Simulation summary

PBEsol predicts that KTlIn2Cl4 in P2/m has a bulk modulus of 22 GPa.